Computed values

Within DFT-r2SCAN, the Σ13 (320)[001] symmetric tilt grain boundary in rock-salt HfN (remark: not checked against measurements) is found to have a grain boundary energy per unit area of 1.913 J m⁻² and an excess volume per unit interface area of 0.48 angstrom.
the asymmetric 55.9° tilt grain boundary about [110], (-1 1 11)/(-7 7 5) in fcc Cu was studied in DFT-PBEsol (remark: not checked against measurements; a lower structure may exist; sensitive to the k-points), where its grain boundary energy per unit area equals 0.59 J m⁻².
Within RPBE, the Σ43 (335)[1-10] symmetric tilt grain boundary in rock-salt ZrN (remark: not checked against measurements) is found to have a grain boundary energy per unit area of 2.126 J m⁻².
the asymmetric 38.8° grain boundary (-8 -11 10)/(16 -5 -2) (Σ95) in fcc Rh was studied in RPBE (remark: not checked against measurements; a lower structure may exist), where its grain boundary energy per unit area equals 1.48 J m⁻².
the Σ17 (530)[001] symmetric tilt grain boundary in rock-salt TiN was studied in DFT-r2SCAN (remark: not checked against measurements), where its grain boundary energy per unit area equals 2.169 J m⁻² and its excess volume per unit interface area equals 0.52 angstrom.
the (10-16) twin boundary in WC-type TaN was studied in RPBE (remark: not checked against measurements), where its grain boundary energy per unit area equals 2.356 J m⁻².
the (213) twin boundary in θ-CuAl2 was studied in DFT-PBEsol (remark: not checked against measurements; sensitive to the k-points; may depend on the cell's size), where its grain boundary energy per unit area equals 0.366 J m⁻².
Within DFT-PBEsol, the (303̄2) symmetric tilt boundary about the [12̄10] axis in hexagonal close-packed Ti (remark: the same calculation in r2SCAN missed its lab check; may depend on the cell's size) is found to have a grain boundary energy per unit area of 0.590 J m⁻².
Within DFT-PBEsol, the Σ3 (111̄)/(1̄1̄5) [11̄0] asymmetric tilt GB in bcc Nb (remark: the same calculation in r2SCAN missed its lab check) is found to have a grain boundary energy per unit area of 0.554 J m⁻².
Within DFT-r2SCAN, the (311) twin interface in beta-Ga₂O₃ (remark: not checked against measurements; a lower structure may exist) is found to have a grain boundary energy per unit area of 1.399 J m⁻² and an interfacial excess volume per unit area of 0.14 angstrom.
the Σ13 (510)[001] symmetric tilt grain boundary in fluorite CoSi2 was studied in RPBE (remark: not checked against measurements; may include another fault beside the boundary; a lower structure may exist; may depend on the cell's size), where its grain boundary energy per unit area equals 1.057 J m⁻².
the Σ57 (871)[-111] symmetric tilt grain boundary in bcc Ta was studied in DFT-r2SCAN (remark: this method missed its lab check), where its grain boundary energy per unit area equals 0.924 J m⁻² and its excess volume per unit interface area equals 0.05 angstrom.
Within DFT-r2SCAN, the asymmetric 44.4° grain boundary (1 -11 5)/(-1 -1 1) (Σ21) in fluorite NiSi2 (remark: not checked against measurements) is found to have a grain boundary energy per unit area of 1.02 J m⁻².
the Σ49 (853)[-111] symmetric tilt grain boundary in bcc Mo was studied in DFT-PBEsol (remark: the same calculation in r2SCAN missed its lab check), where its grain boundary energy per unit area equals 1.915 J m⁻².
Within RPBE, the Σ13 (510)[001] symmetric tilt grain boundary in bcc Fe (remark: the same calculation in r2SCAN missed its lab check) is found to have a grain boundary energy per unit area of 1.334 J m⁻².
the Σ83 (119)[1-10] symmetric tilt grain boundary in fcc Al was studied in RPBE (remark: the same calculation in r2SCAN missed its lab check), where its grain boundary energy per unit area equals 0.434 J m⁻².